Calculated properties

According to LDA on r²SCAN+rVV10 geometries, (001)-oriented polar orthorhombic Hf₀.₅Zr₀.₅O₂ (space group Pca2_1) between short-circuited (110)-oriented molybdenum electrodes (8 cation planes thick, ordered alloy, bcc Mo strained to fit the film, abrupt single-domain model, polarization counted from cubic fluorite, with Sr in place of all the outermost cations and 1 O removed for each outermost cation at its top interface, polarized toward the top interface) (remark: the same calculation in HSE06 missed its lab check; the film became distorted at an interface) has an electron Schottky barrier height with polarization pointing away from the interface of 1.60 eV, an electron barrier Φe at the interface with positive bound polarization charge of 2.21 eV, a p-type Schottky barrier with polarisation pointing away from the interface of 2.42 eV and a φBp at the interface where P points from the film into the electrode of 1.81 eV. According to r²SCAN+rVV10, a short-circuited TiN(111)/ZrO₂(001)/TiN(111) capacitor with a polar Pca2_1 film and Ti-terminated electrodes (8 cation planes thick, rock-salt TiN strained to fit the film, abrupt single-domain model, polarization counted from cubic fluorite, with 1 O added for each outermost cation at its top interface, polarized away from the top interface) (remark: the same calculation in HSE06 missed its lab check) has an electron Schottky barrier height with polarization pointing away from the interface of 1.31 eV, an electron barrier Φe at the interface with positive bound polarization charge of 0.56 eV, a p-type Schottky barrier with polarisation pointing away from the interface of 3.12 eV and a φBp at the interface where P points from the film into the electrode of 3.87 eV. At the r²SCAN+rVV10 level, a short-circuited TiN(111)/Hf₀.₅Zr₀.₅O₂(001)/TiN(111) capacitor with a polar Pca2_1 film and Ti-terminated electrodes (8 cation planes thick, ordered alloy, rock-salt TiN strained to fit the film, abrupt single-domain model, polarization counted from cubic fluorite, with Sc in place of all the outermost cations and 1/2 O removed for each outermost cation at its top interface, polarized toward the top interface) (remark: the same calculation in HSE06 missed its lab check; electrons in the film probably pin an interface's barrier; the film became distorted at an interface) shows an electron Schottky barrier height with polarization pointing away from the interface of 0.84 eV, an electron barrier Φe at the interface with positive bound polarization charge of 0.36 eV, a p-type Schottky barrier with polarisation pointing away from the interface of 3.75 eV and a φBp at the interface where P points from the film into the electrode of 4.24 eV.